DFT results

Crystal & Space group & System & Method & Remark & Result \\
\hline
Y3WO7 & C2221 & - & r2SCAN & the magnetic order is undecided & largest atomic moment 0.42 μB; magnetisation 0.08 T; lead of parallel spins over the best other order 0.0 meV per magnetic atom \\
Ir2 Ni1 Sc4 & I4/mmm & - & r2SCAN & - & density 8.23 g/cm³; energy above competing phases 66 meV/atom; cohesive energy 5.78 eV/atom; states at Fermi level 0.55 per eV per atom \\
Hg1 Mg2 Te3 & Imm2 & - & an optimally tuned hybrid (PBE-based) & - & tuned share of exact exchange at short range 32.6 %; spread of the Wannier function that it's tuned on 8.39 Å² \\
TiTaOs2 & Fm-3m & wavelength: 633, thickness: 10 & r²SCAN, for the best-conducting or the mean polarisation & above a zero of ε1 at 1.09 eV that is too damped to count & energy of the lowest plasmon for the best-conducting or the mean polarisation 15.90 eV \\
beta-lithium metatitanate & - & - & r2SCAN & - & bulk modulus 119 GPa \\
Ag1 Cd1 Te3 Tl1 & Cm & temperature: 300 & Boltzmann equation in the hybrid HSE06 & - & mean lattice thermal conductivity at 300 K by the Boltzmann equation in HSE06 2.06 W/(m K); lattice thermal conductivity in its worst direction at 300 K by the Boltzmann equation in HSE06 1.83 W/(m K); ratio of the best direction's lattice thermal conductivity to the worst's at 300 K by the Boltzmann equation in HSE06 1.22; mean width of the phonons, as a share of their frequency, at 300 K by the Boltzmann equation in HSE06 4.20 %; share of the lattice thermal conductivity that is tunnelling between modes at 300 K by the Boltzmann equation in HSE06 4.00 % \\
O4 Pb1 Tl2 & Pnma & - & Meep, on r²SCAN with the gap of HSE06 & - & wire-grid extinction ratio at 193 nm 32.6 dB; wire-grid transmittance at 193 nm 27 % \\
La5In2Te2 & Cmce & - & r²SCAN+rVV10 & the magnetic order is undecided & net magnetic moment 0.31 μB/atom \\